Computed values

Q: What does r²SCAN give for CdS (F-43m, No. 216) ([100] tensile deformation with full transverse and shear relaxation)?
A: The lowest normal-mode frequency of a small supercell at tensile strain ε = 20% (centre-of-mass translations omitted, negative for an unstable mode) is 1.01 THz.

Q: What does r²SCAN give for HfO<sub>2</sub> (Pca2<sub>1</sub>, No. 29) (polar orthorhombic phase (b < c < a), tension in the [001] direction, other stresses zero)?
A: The lowest normal-mode frequency of a small supercell at tensile strain ε = 8.8% (centre-of-mass translations omitted, negative for an unstable mode) is 2.53 THz.